{"compound": "alpha-B3GdO6(1 0 -1) surface", "system": "outermost layer 2 O, subsurface B", "method": "DFT (r2SCAN)", "local moment on the gadolinium atoms nearest the surface [μB]": 6.88}
{"compound": "Ni3Pt4Sn", "space_group": "I4/mmm", "system": "(101) surface, ending in half a plane of Ni over Pt", "method": "DFT (r2SCAN)", "local moment on the nickel atoms nearest the surface [μB]": 0.82}
{"compound": "CrSiZr(0 0 1) surface", "space_group": "Pnma", "system": "outermost layer Zr, subsurface Si", "method": "DFT (r2SCAN)", "local moment on the chromium atoms nearest the surface [μB]": 3.25}
{"compound": "cubic F6K2Mn(3 3 1) surface", "system": "outermost layer a half-occupied layer of F, subsurface a half-occupied layer of KF, a half-occupied layer of Mn, a half-occupied layer of KF, 2 F, a half-occupied layer of F and KF", "method": "r2SCAN+U", "local moment on the manganese atoms nearest the surface [μB]": 2.48}
{"compound": "Cu2GdSi2(1 0 1) surface", "space_group": "I4/mmm", "system": "outermost layer a half-occupied layer of Gd, subsurface Cu", "method": "DFT (r2SCAN)", "local moment on the gadolinium atoms nearest the surface [μB]": 7.13}
{"compound": "CoNb2O21P6(0 1 0) surface", "space_group": "P2_1/c", "system": "outermost layer O, subsurface O, a half-occupied layer of O and O", "method": "r2SCAN+U", "local moment on the cobalt atoms nearest the surface [μB]": 2.61}
{"compound": "AlB2-type B2Gd(0001) surface", "system": "outermost layer a half-occupied layer of Gd, subsurface 2 B", "method": "DFT (r2SCAN)", "local moment on the gadolinium atoms nearest the surface [μB]": 7.11}
{"compound": "AgO7P2V(0 0 1) surface", "space_group": "P2_1/c", "system": "outermost layer 2 O, subsurface P2O, 2 O and O", "method": "r2SCAN+U", "local moment on the vanadium atoms nearest the surface [μB]": 1.49}
{"compound": "Rh2FeSb", "space_group": "I4/mmm", "system": "(001) surface, ending in half a plane of FeSb over 2 Rh", "method": "DFT (r2SCAN)", "local moment on the iron atoms nearest the surface [μB]": 3.35}
{"compound": "Gd5O12V2(1 0 0) surface", "space_group": "C2", "system": "outermost layer 2 Gd, subsurface 4 O", "method": "r2SCAN+U", "local moment on the gadolinium atoms nearest the surface [μB]": 6.77}
{"compound": "La3MnAlS7", "space_group": "P63", "system": "(10-10) surface, ending in half a plane of Mn over S", "method": "DFT (r2SCAN)", "local moment on the manganese atoms nearest the surface [μB]": 3.96}
{"compound": "AgFeO8S2(1 0 1) surface", "space_group": "C2/m", "system": "outermost layer O, subsurface O and 2 O", "method": "r2SCAN+U", "local moment on the iron atoms nearest the surface [μB]": 3.92}